DFT results

crystal, space group, system, theory, work function [eV]
PdNi3, "P21/m, no. 11", "(010) facet, 7.2 Å thin film", PBEsol, 5.0
barium monosilicide, "Cmcm, no. 63", "(001) facet, 22.5 Å thin film", LDA, 2.2